Computed values

formula	symmetry	case	theory	remark	result
breakdown of Al(CH3)2Cl2 already adsorbed on Al/Ni-terminated NiAl(110) into Al(CH3)Cl2* and CH3*	-	-	RPBE//rev-vdW-DF2	this method puts whole depositions too far uphill	ΔrE for separately adsorbed species 0.04 eV
clean (-111)-oriented monoclinic ZrO2 surface	-	Cl atom (bonded to 2 Zr of the surface) of reacted Si2Cl6 (split into Cl4Si2 (on O and Zr) and 2 × Cl (on Zr)), surface coverage 0.75 nm⁻²	HSE06 ΔSCF on r²SCAN+rVV10 geometries	its lab check passed, but had no case like this; other products may be lower	Cl 2p3/2 core-level binding energy (CLBE, from the surface's pre-adsorption vacuum level, aligned to one measured peak) 203.28 eV
cyclo-[CH(SiH3)CHCHCHCH] on Si-terminated CoSi2(111)	-	-	r²SCAN+rVV10//rev-vdW-DF2	the same calculation in rev-vdW-DF2 missed its lab check on binding energies	harmonic free energy of adsorption at 10 Pa and 200 °C 0.44 eV; harmonic free energy of adsorption at 10 Pa and 300 °C 0.72 eV; harmonic free energy of adsorption at 10 Pa and 400 °C 1.00 eV
amorphous SiO2 film surface with an areal OH density of 4.1/nm²	-	reaction O-[C4H12NSi]* + RuCp2 → O-Ru(C5H5)* + [C4H12NSi]C5H5 (RuCp2 = bis(cyclopentadienyl)ruthenium) at a full inhibitor layer of bis(dimethylamino)dimethylsilane (bound by SiMe2(NMe2)2 + H* → SiC4H12N* + C2H7N; 2.1 per nm²), 1.45 nm² surface unit cell, gas-phase pressure of 10 Pa	transition-state theory on r²SCAN+rVV10	not checked against measurements; a higher saddle may lie on the way; from a constrained structure, not a true saddle; one patch of a glass that a learned potential made; the slab has a lower form; with estimated vibrations	log10(ν / s⁻¹) of the reaction out of the adsorbed state at 250 °C 11.6; lg(k/s⁻¹) for the reaction starting from the adsorbed state, 250 °C -28.6
CH3CHCHN(CH2)CH2(ads) on NiSi2(111) with Si termination	-	-	rev-vdW-DF2	-	minimum bond length from adsorbed-species carbon to surface silicon 1.99 Å; r_max(C–N), adsorbate-internal bonds 1.47 Å; longest intra-adsorbate C-C bond length 1.52 Å
Yb-doped rocksalt GaN with 25% of the cation sites substituted	-	relaxed lattice parameters and positions (zero stress), one Ga36Yb12N48 SQS, no configurational averaging	HSE06 on r²SCAN+rVV10 geometries	the same calculation in r2SCAN+rVV10 missed its lab check	relative energy with respect to the wurtzite phase 583.0 meV per formula unit
otherwise H-passivated Ge(001)-2×1 surface	-	reaction SiH2Cl* + H* → SiH2* + HCl(g) (elimination from an adsorbed fragment; the group's Cl leaves with the other site's H) at neighbouring atoms of two dimers in one row (Ge-SiH2Cl and Ge-H), 2.56 nm² surface cell	HSE06-D3(BJ)//r²SCAN+rVV10 with a ωB97M-V cluster correction	not checked against measurements; the path's product lies well above the lowest	reverse reaction barrier relative to the adsorbed product state 0.08 eV; overall kinetic barrier for reaction and desorption (largest cumulative climb between any state and a later one) 3.14 eV
interstitial N at the coincidence interface of B20 CoSi(001) with N-terminated TiN(111)	-	1.15 nm² of interface per solute atom, surface cell ratio 6:15, relative rotation 0°, residual TiN strain 1.5% / -2.4%	RPBE	not checked against measurements; an idealized interface, with no sites tried inside the TiN; the host has moments that may be an artifact; the interface was relaxed in a higher electronic state	lowest segregation energy relative to an interstitial site in bulk CoSi (negative = favored) -2.84 eV
β-Si3N4	P63/m, no. 176	Si_N-Hf_Si pair, charge +3, Cs symmetry, local vibrational mode: the highest of 3 found about its light atoms, mainly a stretch of N-Si	HSE06 at r²SCAN's lattice	further local modes may be missing; may lie within the host's longitudinal optical band	harmonic frequency 1152 cm-1
amorphous InGaZnO4	-	O atom (neighbours Ga at 1.87 Å (which has 4 O), In at 2.16 Å (5 O), Zn at 2.26 Å (5 O), In at 2.34 Å (5 O); 2.39 Å from the defect) at an O vacancy (charge +2; the missing O was bonded to 3 In and 1 Zn; nearest metals Zn at 1.7 Å, In at 2.2 Å, In at 2.3 Å, Ga at 3.1 Å and Ga at 3.3 Å)	HSE06 ΔSCF on r²SCAN geometries	not checked against measurements; a learned potential made the glass; includes a lasting rearrangement of the glass; without the cell's charged background, about 0.2 eV higher per unit of positive charge	O 1s XPS binding energy shift vs. the mean over O atoms in the defect-free film 0.25 eV
free pair of neutral magnesium and zirconium atoms	-	classical trajectories on the repulsive branch of the lowest potential curve found, at the stated c.m. energy	scalar-relativistic LDA	not checked against measurements	MTCS at 100 eV 3.67 Å²; MTCS at 300 eV 2.02 Å²; MTCS at 1000 eV 0.987 Å²; MTCS at 3000 eV 0.460 Å²
adsorbed NH3 on the iridium (111) surface already bearing 1.2 methylcyclopentadienyl groups per square nanometer	-	surface cell area 1.61 nm²	rev-vdW-DF2	this method missed its lab check on clean surfaces	adsorption energy E_ads (negative = bound) -1.08 eV
gaseous HfCl(OH)	-	name: chloro(hydroxo)hafnium	ωB97X-D3(BJ)	-	Hf-Cl internuclear distance 2.344 Å; Hf-O internuclear distance 1.899 Å; chlorine–hafnium–oxygen angle 156 degrees
ReBe2	P63/mmc	r2SCAN structure	DFT-PBEsol	-	G/A (ballistic) across (0001) 0.878 ×10¹⁵ S/m²; G/A (ballistic) across (10-10) 0.706 ×10¹⁵ S/m²; G/A (ballistic) across (11-20) 0.706 ×10¹⁵ S/m²; G/A (ballistic) across (10-11) 0.764 ×10¹⁵ S/m²
wurtzite ZnO	-	Cu_Zn, charge +1, spin 1, about C1 symmetry, nucleus: Cu with 4 O at 1.88 to 1.91 Å, part of the defect and with the most spin	r²SCAN on HSE06 geometries	transition-metal guests' couplings missed their lab check; much of the isotropic part may be the PAW potential's error; the orbital term is left out, and may be large	⁶³Cu isotropic hyperfine constant -192 MHz
cubic RuSi	Pm-3m, no. 221	interstitial Cl (Cl_i) diffusion, Cl2 atmosphere at 1 bar, treated as a dilute solid solution with no compound precipitation	r²SCAN + harmonic transition-state theory	not checked against measurements; the small cell strains the interstitial, raising its energy; the small cell strains the saddle, raising its energy	log10 permeability in atoms/(m·s) at 100 °C -113.2; log10 permeability in atoms/(m·s) at 400 °C -54.9; log10 permeability in atoms/(m·s) at 800 °C -27.8
cubic diamond (C)	-	Ti_i, electrically neutral	r²SCAN + T-matrix	not checked against measurements	resonance frequency for phonon scattering 9.8 THz
ionizing electron–GeF(NH2)3 collision in the gas phase that yields the GeF(NH2)2 cation, a neutral NH2 fragment and 2 free electrons	-	-	CCSD(T)//ωB97X-D3(BJ)	not checked against measurements	thermochemical reaction threshold ΔE(0 K) 10.94 eV
O vacancy with added F near the amorphous SiO2/amorphous InGaZnO4 interface (model 2)	-	within non-crystalline InGaZnO4, 0.5 Å from interface no. 1	HISS	one site in one model; shallow levels aren't counted	thermodynamically stable charge state for all Fermi levels in the gap of amorphous InGaZnO4 1 e
a-InGaZnO (In:Ga:Zn = 2:1:1)	-	In atom (bonded to 6 O; 2.65 Å from the defect) at an O vacancy (charge +2; the missing O was bonded to 2 In and 2 Zn; nearest metals Zn at 2.2 Å, Zn at 2.4 Å, In at 2.5 Å, In at 2.7 Å and Ga at 2.9 Å)	DFT-r2SCAN	such values missed their lab check, which had only other elements; a learned potential made the glass; includes a lasting rearrangement of the glass	¹¹⁵In quadrupolar coupling constant C_Q 325 MHz; η (EFG) 0.36
substrate-free HfO2 film 6 cation layers thick, cut parallel to the (110) plane of the tetragonal P42/nmc crystal	-	planes indexed using lattice constants 3.6, 3.6, 5.2 Å, after adsorption of 2 H2O on each face of the 26 Å² cell	LDA on r²SCAN+rVV10 geometries	the same calculation in r2SCAN+rVV10 missed its lab check; it may have no barrier to the lower form; only metastable	surface energy γ (mean of both faces, relative to the crystal and free H2O at 0 K) -0.68 J/m2
SrTiO3 perovskite with 2 Y on Ti sites and 1 oxygen vacancy per 4 f.u.	-	lowest-energy configuration found, zero stress, space group Pm	r²SCAN+rVV10	not checked against measurements	mean Sr–X distance (X = bonded atom) 2.596 Å; shortest Sr bond length 2.416 Å; CN_eff(Sr) 6.2; largest strontium shift from the ideal position 0.29 Å; mean Ti–X distance (X = bonded atom) 1.907 Å; shortest Ti bond length 1.886 Å
OH/H-terminated Si(100)-(2×1) (one of each per dimer, all OH on the same side of the dimer row)	-	Hf atom (in Cl3Hf; bonded to 3 Cl, and to 2 O of the surface) of the adsorbed product of the step O-H* + HfCl4 → O-HfCl3* + HCl, surface coverage 0.85 nm⁻²	r²SCAN ΔSCF on r²SCAN+rVV10 geometries	its lab check passed, but had no case like this; its calibration, in a metal, may not carry over; the product may have lower forms; less sure, as electrons probably drifted into a level that the hole pulls down; less sure for a transition metal in a compound	Hf 4f7/2 core-level binding energy (CLBE, from the surface's pre-adsorption vacuum level, aligned to one measured peak) 21.59 eV
rutile TiO2 supercell (8 formula units) with 1 Sc and 1 V substituting for Ti atoms	-	lowest in energy of the arrangements tried, relaxed to σij = 0, P1 space group, indexed on the ideal rutile cell with a ≤ b	DFT (LDA)	not checked against measurements; undoped rutile TiO2 comes out much too soft; includes local shifts around the defects	mean Ti polar displacement along the a axis 0.008 Å; avg. Ti polar shift ∥ b 0.031 Å; mean Ti polar displacement along the c axis 0.012 Å